Calculated properties

| Formula | Theory | Resistivity ρ at 300 K [uOhm cm] |
|---|---|---|
| inverse perovskite Sc₃InN | GGA-PBEsol | 20 |